DFT results

| Formula | Space group | System | Functional | Remark | Directionally averaged hole mobility at 300 K [cm²/Vs] | μp normal to the strained plane at 300 K [cm²/Vs] |
|---|---|---|---|---|---|---|
| InAlPAs | R3m, rhombohedral | +3% biaxial strain in the (0001) plane | PBEsol on HSE06 bands + SOC | doubtful | 150.4 | 323.1 |